Formula, Symmetry, Theory, Remark, Energy relative to the rutile structure [meV/atom]
GeO2, I41/amd, DFT-r2SCAN, doubtful: it includes the strain energy of another functional's geometry, 83.38